Calculated properties

A Ga atom (bonded to 4 O; to 5 O without the defect; 2.05 Å from the defect) at an O vacancy with one H 2.4 Å away (charge -1; as H on metal; the missing O was bonded to 2 Ga and 1 Zn; the metals nearest to the vacant site are Zn at 1.4 Å, Ga at 1.4 Å, Ga at 2.0 Å, Zn at 3.4 Å and Zn at 3.7 Å) in amorphous InGaZnO4 quenched at 3 K/ps was studied in r2SCAN (remark: such values missed their lab check; a learned potential made the glass; it may ionize in a larger cell; metals trap two of the electrons, and in HSE06 such forms are almost never as stable as charge +1), where its C_Q(⁷¹Ga) equals -26.3 MHz and its η (EFG) equals 0.48.
Ge on Si's site with added H near the interface of nitrided SiO2 on the polar faces of 4H-SiC (3.2 Å into the 4H-SiC from interface 1, the Si face, (0001), of 4H-SiC against nitrided SiO2) was studied in HISS (remark: one site in one model; not checked against measurements), where its energy of the passivation reaction with atoms taken from or returned to H2 molecules, for a Fermi level in the middle of the 4H-SiC band gap (negative when exothermic) equals 1.68 eV.
the aqueous equilibrium [Sc(H3SiO4)(H2O)5]²⁺ ⇌ [Sc(H3SiO4)(OH)(H2O)4]⁺ + H⁺ (ligand, in any protonation state: silicate) was studied in ωB97M-V/C-PCM//B3LYP-D4 with no outer waters and a literature proton hydration energy (remark: the same calculation in ωB97M-V/SMD missed its lab check; a structure keeps a stray imaginary mode), where its −log Ka at 25 °C equals -1.7.
Indium on the titanium site in Ti2N [P42/mnm, #136] was studied in PBEsol on r2SCAN geometries (remark: not checked against measurements), where its heat of solution of indium (references: bulk In and bulk Ti) equals 3.93 eV.
Within RPBE ΔSCF on r2SCAN+rVV10 geometries, an O atom (bonded to C, and to Si of the surface) of intact adsorbed HCHO on bare NiSi(010), in the setting Pnma, whose b is the shortest axis (coverage 0.89 per nm²) (remark: not checked against measurements; the thin slab distorts; the surface is metastable, as it has a lower form) is found to have a ΔBE(O 1s) vs. O bonded to C in HCHO(g) (adsorbate-free surface work function Φ added) of -3.85 eV.
Within HSE06 on r2SCAN geometries, an In atom (bonded to 5 O at 2.04 to 2.28 Å) in amorphous In-Zn oxide (In:Zn = 1:2) (defect-free, quenched sample 5) (remark: such values missed their lab check, which had only other elements; a learned potential made the glass; the sign means little, as η is near 1) is found to have a C_Q(¹¹⁵In) of -300 MHz.
Within r2SCAN molecular dynamics, a struck N lattice atom in GaN [P63mc, #186] (wurtzite structure, bonded to 4 Ga, 192-atom cell at 0 K, kicked about 3° off the line of one of its bonds, towards that neighbour, 3° from pointing at a bonded neighbour, 71° from the c axis, on a line that passes 0.1 Å from the Ga atom 1.9 Å ahead, one trajectory after a recoil of 29.7 eV) is found to have an excess potential energy over the defect-free crystal at t = 25.94 fs of 10.37 eV, an excess potential energy over the defect-free crystal at t = 39 fs of 20.00 eV, an excess potential energy over the defect-free crystal at t = 58.17 fs of 20.29 eV, an excess potential energy over the defect-free crystal at t = 88.88 fs of 23.60 eV, an excess potential energy over the defect-free crystal at t = 132.32 fs of 20.18 eV and an excess potential energy over the defect-free crystal at t = 195.67 fs of 14.44 eV.
A pair made of interstitial hydrogen and silicon on the boron site in h-BN (at the measured lattice, charge +1, spin 1/2, about Cs symmetry, nucleus: N with 1 H at 1.03 Å, 2 B at 1.52 Å and 1 Si at 1.80 Å, 1.8 Å from the atom with the most spin) was studied in HSE06 (remark: this charge is never the stable one), where its isotropic part of the nitrogen-14 hyperfine tensor equals 37.1 MHz, its ¹⁴N dipolar HFCC A_dip (A∥ = A_iso + 2A_dip) equals 3.10 MHz, its CQ(¹⁴N) equals 1.74 MHz, its quadrupole asymmetry parameter equals 0.82, its integrated spin magnetization in the atom's Voronoi volume equals 0.061 electrons and its local s-channel spin population (PAW-sphere projection) equals 0.012 electrons.
A Zn atom (bonded to 4 O; 3.93 Å from the defect) at an O vacancy holding one H (charge +1; as H on metal; the missing O was bonded to 1 Ga and 2 Zn; nearest metals Ga at 1.7 Å, Zn at 1.9 Å, Zn at 3.3 Å, Zn at 3.3 Å and Ga at 3.3 Å) in amorphous GaZnO_x (Ga/Zn = 1/2) was studied in LAK on r2SCAN geometries (remark: such values missed their lab check; a learned potential made the glass), where its ⁶⁷Zn quadrupolar coupling constant C_Q equals 20.1 MHz.
the RhCl2F···HF precursor complex on the gas-phase protolysis pathway to RhClF2 + HCl (triplet) was studied in ωB97X-D3(BJ), where its Rh–Cl distance (bond broken in the reaction) equals 2.22 angstrom, its Rh-Cl Mayer bond order (bond broken by the reaction) equals 0.99, its H–F distance (bond broken in the reaction) equals 0.94 angstrom, its H-F Mayer bond order (bond broken by the reaction) equals 0.89, its Rh–F separation for the bond created by the reaction equals 2.29 angstrom and its Mayer bond order of the new Rh–F bond made by the reaction equals 0.20.
Within HSE06 ΔSCF on r2SCAN+rVV10 geometries, an S atom (bonded to H and C, and to Si of the surface) of intact adsorbed EtSH on β-Si3N4 (10-10) surface without adsorbates (coverage 0.76 per nm²) (remark: not checked against measurements) is found to have a S 2p3/2 core-level shift (CLS) referenced to S bonded to H and C in gas-phase C2H5SH of 2.11 eV.
Within r2SCAN, the 11 O atoms (those within 4 Å of the defect) at an O vacancy (charge 0; the missing O was bonded to 1 In, 1 Ga and 2 Zn; nearest metals In at 1.6 Å, Ga at 1.9 Å, Zn at 2.1 Å, Zn at 2.1 Å and Zn at 3.5 Å) in amorphous In-Ga-Zn-O (In:Ga:Zn = 1:3:6) (remark: not checked against measurements; a learned potential made the glass) is found to have a mean O 1s binding energy shift in the initial-state approximation, relative to the same atoms without the defect of 0.12 eV.
Within HSE06 (partly with r2SCAN force constants) + T-matrix, interstitial lithium in diamond-cubic Ge [Fd-3m, #227] (charge +1) (remark: not checked against measurements) is found to have a lowest frequency of resonant phonon scattering, identified from phase shifts, sharp or broad of 3.8 THz.
Within r2SCAN molecular dynamics, the recoil ejection of AlCl from the surface of initially clean Al(111) surface with Cl at a coverage of 3.6 × 10¹⁴ cm⁻² (kick along the outward normal to the group fragment of 1 Al and 1 Cl as a whole with ligands that it shared with its neighbours, which has 8 Al-Al and 1 Cl-Al bonds to the surface and whose Al lies 3.55 Å below the highest atom, 0.83 nm² cell at 0 K, one trajectory after a recoil of 4.001 eV) is found to have a rise in potential energy 15.56 fs into the simulation of 0.31 eV, a rise in potential energy 31.5 fs into the simulation of 0.86 eV, a rise in potential energy 47.99 fs into the simulation of 1.38 eV, a rise in potential energy 69.96 fs into the simulation of 2.09 eV, a rise in potential energy 93.29 fs into the simulation of 2.54 eV and a rise in potential energy 124.46 fs into the simulation of 2.84 eV.
Nb on Zr's site next to interstitial F in monoclinic ZrO2 [P21/c] (charge 0) was studied in r2SCAN, where its net atomic charge from Bader analysis for one Zr atom 4.6 Å from the center of the defect equals 2.67 e.
An added Mg atom (bonded to 4 O at 1.95 to 2.04 Å; 2.9 Å into the monoclinic HfO2(001) from the electrode's outer plane) at Mg on Hf's site (2.9 Å into the monoclinic HfO2(001) from the electrode's outer plane) in a stack of Ti3AlC(001)/m-HfO2(001)/Ti3AlC(001) MIM structure was studied in PBEsol ΔSCF on r2SCAN geometries (remark: atoms' shifts narrowly missed their lab check; one small model of the interface; the stack's own moments are left out; the oxide's binding energies are probably too high), where its Mg 2p XPS peak position in binding energy (EF = 0, calibrated to one measured peak) equals 50.48 eV.